DFT results

| formula | case | method | work function [eV] |
|---|---|---|---|
| AuAg4 | (001) film, about 10 Å thick ({100} on the underlying cubic axes), with Cu for the outermost Ag | r²SCAN | 4.2 |